| Crystal | Symmetry | Case | Functional | Remark | Result |
|---|---|---|---|---|---|
| BaSr2Ag6 | P6/mmm | Li substituting for Ag, 1 in 18 | r²SCAN | - | a-axis lattice constant 8.279 Å; length of lattice vector c 4.215 Å; mean dopant-site bond length (CN = 3) 2.689 Å; change in average atomic volume 0.302 % |
| CaVCrB6 | Imm2 | - | HSE | - | computed electronic band gap 0.00 eV |
| Mn2Pt5Zn | - | (100)-cut slab, ≈8-Å-thick layer, film plane {110} in the underlying cubic frame, outermost Mn exchanged for Fe | r²SCAN | - | density of states within about 0.2 eV of the Fermi energy 0.534 states/eV per atom; degree of spin polarisation around E_F -17.36 %; maximum spin magnetic moment on a single atom 4.140 μB |
| Hf3Ni4Ge2Si2 | C2/m, No. 12 | Ga atom occupying a Si lattice site (Ga_{Si}), 1 out of 6 | PET-OMat-S (machine-learned potential) | - | ΔE_sub 0.83 eV |
| Ag2ZnSnS4 | I-4 | - | HSE | - | computed widest DOS gap near the Fermi level E_F 1.668 eV; computed E_gap (HOMO-LUMO) 1.668 eV |
| Ti5Ta | P-62m | (10-10) surface, 17.4 Å film | r²SCAN | - | density of states within about 0.2 eV of the Fermi energy 1.235 states/eV per atom |
| Nb5SiAs2 | C2/c, No. 15 | - | r²SCAN | - | density of states within about 0.4 eV of the Fermi energy 0.518 states/eV per atom |
| RhNi5Cu6(001) | P2/m, No. 10 | d_slab = 6.1 Å | GGA-PBEsol | - | work function 5.12 eV |
| Ag2CuIn4(001) | C2/m, No. 12 | d_slab = 5.4 Å | r2SCAN+rVV10+SOC | doubtful: it includes the strain energy of another functional's geometry | surface energy per unit area 0.85 J/m² |
| Sc3Si5 | P31m | neutral Si interstitial, 24-atom cell | r²SCAN | - | largest displacement magnitude among host-lattice atoms 0.303 Å |
| YNbN2 | Pnma, No. 62 | neutral N vacancy (V_{N}) (next to 2 Nb), 32-atom supercell, elemental reference states | HSE | doubtful: it includes the strain energy of another functional's geometry | formation energy E_f 3.08 eV |
| In6TeS2Se3 | Cm, No. 8 | two-dimensional structure, number of layers: 1 | HSE06+D3(BJ) | doubtful | ionization potential 6.27 eV |
| KLiS(11-20) | P63/mmc, No. 194 | d_slab = 8.3 Å | r2SCAN+D3(BJ)-ATM | - | surface energy per unit area 0.63 J/m² |
| PdNi2Ge4 | R-3m | neutral Ge vacancy (6-fold site), 28-atom cell, from the pure elements | GGA-PBEsol | - | formation energy E_f 2.05 eV |
| MgZrIrAl | F-43m | - | GGA-PBEsol | - | incompressibility 151 GPa |
| Zn6S2SeTe3 | Cm, No. 8 | - | HSE | - | a-axis lattice constant 15.29 Å; lattice constant b 4.127 Å; length of lattice vector c 9.825 Å |
| Zr2AlN(11-20) | R-3m, No. 166 | d_slab = 4.8 Å | HSE | - | computed electronic band gap 0.00 eV |
| CsAu2P | Cmcm | (110) surface, 8.7 Å film | HSE12 | - | computed smallest direct gap 1.659 eV |
| ScRuAl5 | P4/mmm | Pt substituting for Ru, 1 in 4 | r²SCAN | doubtful | ΔE_sub -1.05 eV |
| GaAl4Se7 | Pmn21, No. 31 | neutral Al vacancy (V_{Al}) (site 1 of 2), 24-atom supercell, elemental reference states | r2SCAN+SOC | doubtful: it includes the strain energy of another functional's geometry | formation energy E_f 3.09 eV |
| Mo6GaSi | Pm-3, No. 200 | W atom occupying a Mo lattice site (W_{Mo}), 1 out of 24 | r²SCAN | - | a-axis lattice constant 4.913 Å; mean dopant-site bond length (CN = 14) 2.854 Å; change in average atomic volume 0.070 % |
| La3In2Ga(10-10) | P-3m1, No. 164 | d_slab = 14.1 Å | LDA | - | work function 3.30 eV |
| HfTiWGe6 | P2, No. 3 | neutral antisite Ti on the W sublattice (Ti_{W}), 36-atom supercell | r²SCAN | - | density of states within about 0.4 eV of the Fermi energy 0.304 states/eV per atom |
| Zr10Si7 | P-31m, No. 162 | Ti atom occupying a Zr lattice site (Ti_{Zr}) (site 1 of 3), 1 out of 30 | SOGGA | - | density of states within about 0.4 eV of the Fermi energy 0.627 states/eV per atom |